Calculated properties

1. SrSnTeO₆ (space group P312, No. 149): HISS+SOC conduction-band effective mass 0.44 m0
2. FrICl₂ (space group R-3m, No. 166): rVV10 conduction-band effective mass 0.68 m0
3. Ag2GaBS4 (space group I-4): r²SCAN conduction-band effective mass 0.22 m0
4. Al₂Si₂O₇ (space group C2/m, No. 12): r²SCAN conduction-band effective mass 0.42 m0
5. AlSb (aluminum antimonide) (space group P4₂/mnm, No. 136): LDA conduction-band effective mass 0.22 m0; vs measured: AlSb (F-43m): electron mass 0.3 m_e (optical)
6. CdSnO₃ (cadmium metastannate) (space group P2₁/m, No. 11): SG4 conduction-band effective mass 0.20 m0
7. Ge₈Se₂TeS₅ (space group Cm, No. 8): HLE16 conduction-band effective mass 0.37 m0
8. CuGe2P3 (space group Cc): GAM (remark: doubtful: the gap is so narrow that the bands may be inverted) conduction-band effective mass 0.20 m0